- CH6N3O4Re in No. 2, at 2 GPa: HSE06+BSE binding energy E_bind of the lowest momentum-direct exciton 1.799 eV, reflectivity R(λ = 589 nm) 9.052 %, n(589 nm) 1.861